{"formula": "rhombohedral CaY3Rh8", "sg": "R3m", "xc": "DFT (r2SCAN)", "imaginary part of the interband dielectric function at 0.5 eV": 56, "imaginary part of the interband dielectric function at 0.75 eV": 65, "imaginary part of the interband dielectric function at 1 eV": 58, "imaginary part of the interband dielectric function at 1.25 eV": 52, "imaginary part of the interband dielectric function at 1.5 eV": 53, "imaginary part of the interband dielectric function at 2 eV": 20}
{"formula": "Ti3NiIr2InAl2", "sg": "Amm2", "xc": "DFT (r2SCAN)", "imaginary part of the interband dielectric function at 3 eV": 19, "imaginary part of the interband dielectric function at 5 eV": 10}
{"formula": "Sr2Cu3Si", "sg": "Pmm2", "xc": "DFT (r2SCAN)", "imaginary part of the interband dielectric function at 3 eV": 6.0, "imaginary part of the interband dielectric function at 5 eV": 4.3}
{"formula": "tetragonal ScCuBi2", "sg": "P4/nmm", "xc": "DFT (r2SCAN)", "imaginary part of the interband dielectric function at 0.5 eV": 54, "imaginary part of the interband dielectric function at 0.75 eV": 30, "imaginary part of the interband dielectric function at 1 eV": 32, "imaginary part of the interband dielectric function at 1.25 eV": 36, "imaginary part of the interband dielectric function at 1.5 eV": 34, "imaginary part of the interband dielectric function at 2 eV": 26}
{"formula": "YMg3", "sg": "Pm-3m", "xc": "DFT (r2SCAN)", "imaginary part of the interband dielectric function at 3 eV": 12, "imaginary part of the interband dielectric function at 5 eV": 4.2}
{"formula": "tetragonal Ti2FeNi", "sg": "P4/mmm", "xc": "DFT (r2SCAN)", "imaginary part of the interband dielectric function at 3 eV": 22, "imaginary part of the interband dielectric function at 5 eV": 12}
{"formula": "trigonal HgNi2S3", "sg": "P-3m1", "xc": "DFT (r2SCAN)", "imaginary part of the interband dielectric function at 0.5 eV": 47, "imaginary part of the interband dielectric function at 0.75 eV": 28, "imaginary part of the interband dielectric function at 1 eV": 19, "imaginary part of the interband dielectric function at 1.25 eV": 13, "imaginary part of the interband dielectric function at 1.5 eV": 18, "imaginary part of the interband dielectric function at 2 eV": 17}
{"formula": "cubic Hf2Pd", "sg": "Fd-3m", "xc": "DFT (r2SCAN)", "imaginary part of the interband dielectric function at 3 eV": 14, "imaginary part of the interband dielectric function at 5 eV": 8.8}
{"formula": "SrIrZn3", "sg": "P4/nmm", "xc": "DFT (r2SCAN)", "imaginary part of the interband dielectric function at 0.5 eV": 23, "imaginary part of the interband dielectric function at 0.75 eV": 6.6, "imaginary part of the interband dielectric function at 1 eV": 6.0, "imaginary part of the interband dielectric function at 1.25 eV": 9.2, "imaginary part of the interband dielectric function at 1.5 eV": 17, "imaginary part of the interband dielectric function at 2 eV": 19}
{"formula": "orthorhombic SrYPdSe3", "sg": "Cmcm", "xc": "DFT (r2SCAN)", "imaginary part of the interband dielectric function at 3 eV": 5.5, "imaginary part of the interband dielectric function at 5 eV": 5.7}
{"formula": "orthorhombic Sc6Ru5Al", "sg": "Immm", "xc": "DFT (r2SCAN)", "imaginary part of the interband dielectric function at 3 eV": 14, "imaginary part of the interband dielectric function at 5 eV": 11}
{"formula": "Sc4Ge2N", "sg": "I4/mmm", "xc": "DFT (r2SCAN)", "imaginary part of the interband dielectric function at 0.5 eV": 29, "imaginary part of the interband dielectric function at 0.75 eV": 21, "imaginary part of the interband dielectric function at 1 eV": 15, "imaginary part of the interband dielectric function at 1.25 eV": 13, "imaginary part of the interband dielectric function at 1.5 eV": 15, "imaginary part of the interband dielectric function at 2 eV": 18}
{"formula": "Zr4Rh5Ir", "sg": "C2/m", "xc": "DFT (r2SCAN)", "imaginary part of the interband dielectric function at 3 eV": 21, "imaginary part of the interband dielectric function at 5 eV": 15}
{"formula": "tetragonal Mn6GeSi", "sg": "P4/mmm", "xc": "DFT (r2SCAN)", "imaginary part of the interband dielectric function at 3 eV": 17, "imaginary part of the interband dielectric function at 5 eV": 9.5}
{"formula": "Sr2CaRh2", "sg": "Immm", "xc": "DFT (r2SCAN)", "imaginary part of the interband dielectric function at 0.5 eV": 26, "imaginary part of the interband dielectric function at 0.75 eV": 15, "imaginary part of the interband dielectric function at 1 eV": 14, "imaginary part of the interband dielectric function at 1.25 eV": 16, "imaginary part of the interband dielectric function at 1.5 eV": 15, "imaginary part of the interband dielectric function at 2 eV": 13}
{"formula": "monoclinic BaPt2BiAs", "sg": "P2_1/m", "xc": "DFT (r2SCAN)", "imaginary part of the interband dielectric function at 0.5 eV": 50, "imaginary part of the interband dielectric function at 0.75 eV": 40, "imaginary part of the interband dielectric function at 1 eV": 32, "imaginary part of the interband dielectric function at 1.25 eV": 21, "imaginary part of the interband dielectric function at 1.5 eV": 14, "imaginary part of the interband dielectric function at 2 eV": 11}